First-principles data

GGA-PBEsol gives Al₆Cu [C2/m, No. 12] a DOS within ~0.4 eV of EF of 0.369 states/eV per atom.
r²SCAN gives Ga substituting for Ti in Ti3Pt [Pm-3n] (1 in 24) a DOS within ~0.4 eV of EF of 1.084 states/eV per atom.
r²SCAN predicts that a neutral vacancy on the Hf sublattice (V_Hf) in C₃Hf₂NTi₂ [R3̄m, No. 166] (32-atom cell) has a DOS within ~0.4 eV of EF of 0.241 states/eV per atom.
r2SCAN+SOC gives Sc substituting for Ca (next to 4 Ca and 12 Pt) in Ca3Pt8In [Cm] (1 in 9) a DOS within ~0.4 eV of EF of 0.478 states/eV per atom.